## ScTiGa2 (space group P4/mmm)
r2SCAN meta-GGA results
ε2^inter(0.5 eV): 30
ε2^inter(0.75 eV): 29
ε2^inter(1 eV): 21
ε2^inter(1.25 eV): 18
ε2^inter(1.5 eV): 15
ε2^inter(2 eV): 19

## CsMn4O8 (space group #12)
r2SCAN+U results
main component Vzz of the EFG tensor at Cs: -18.1 ×10²¹ V/m²
EFG asymmetry parameter η at the Cs site: 0.03
absolute value of the nuclear quadrupole coupling constant of cesium: 1.50 MHz
highest Cs NQR frequency: 0.321 MHz

## Li2TcF6 (space group #162)
r2SCAN meta-GGA results
net magnetization: 0.00 μB/atom

## FePt4 (space group R-3m)
r2SCAN meta-GGA results
worst-axis ρ0λ: 13.3 ×10⁻¹⁶ Ω m²
spin polarization of the current: 4 %

## Pb2ReF8 (space group #2)
r2SCAN+rVV10 results
ΔHf: -2.51 eV per atom

## NdPdAs (space group #194)
r2SCAN meta-GGA results
main component Vzz of the EFG tensor at As: -6.87 ×10²¹ V/m²
EFG asymmetry parameter η at the As site: 0.00
absolute value of the nuclear quadrupole coupling constant of arsenic: 51.6 MHz
highest As NQR frequency: 25.8 MHz

## type-VIII clathrate silicon
r2SCAN meta-GGA results
electron DOS mass mde: 3.0 m_e
conduction-band effective DOS at 300 K: 1.3e+20 per cm³
CB1–CB2 separation: 0.00 eV
hole mass: 0.56 m_e
hole density-of-states effective mass: 3.0 m_e
VB effective density of states at 300 K: 1.3e+20 per cm³
measured: Si (Fd-3m): hole mass = 0.49 m_e (300 K)

## LaZrNbN3 (space group #11)
r2SCAN meta-GGA results
average QTAIM charge of La: 1.66 e
average QTAIM charge of Zr: 2.07 e
average QTAIM charge of Nb: 1.60 e
average QTAIM charge of N: -1.78 e

## Pb2Sn3Se6 (space group #12), tin-119 Mössbauer spectra
r2SCAN+rVV10 results
average Mössbauer isomer shift (IS) referenced to CaSnO3 or SnO2: 3.00 mm/s

## BaNi2S3 (space group #92)
r2SCAN shifted to the HSE06 gap results
long-wavelength refractive index: 2.65
high-frequency dielectric constant: 7.00
RI at 589 nm: 2.91
birefringence in the long-wavelength limit: 0.278
birefringence Δn at 589 nm: 0.414
direct optical absorption onset E_onset at 1 μm⁻¹: 2.53 eV

## Sc2MgRh3 (space group #164)
r2SCAN meta-GGA results
average volume per atom: 15.9 Å^3/atom

## Ba2AlSnSe5 (space group Cmc21)
r2SCAN+rVV10 results
average volume of barium atoms by Bader partitioning: 26.8 Å3
average volume of aluminum atoms by Bader partitioning: 6.7 Å3
average volume of tin atoms by Bader partitioning: 20.6 Å3
average volume of selenium atoms by Bader partitioning: 35.9 Å3